Calculated properties

Compound, Case, Theory, Remark, "Coverage-induced shift of the transition-state energy from its clean-surface value, both relative to the gas phase [eV]"
H2O(ads) → OH(ads) + H(ads) on acetylacetonate-covered Rh(111) (1.9 ligands/nm²), "1.57 nm² cell, acac: acetylacetonate", rev-vdW-DF2, this method missed its lab check on clean surfaces' barriers; the clean surface's cell may differ in width, -0.20
SiH3CH3* → CH3* + SiH3* step on a mixed Co/Si-terminated CoSi(100) slab carrying 1.3 co-adsorbed iPr-amd per nm², "1.56 nm² cell, iPr-amd: N,N'-diisopropylacetamidinate", rev-vdW-DF2, "this method missed its lab check on clean surfaces' barriers; the barrier may be too high, as the path starts above the reactants' lowest state; the clean surface was searched harder than the layer; the clean surface's cell may differ in width; the clean surface's value is doubtful", 0.22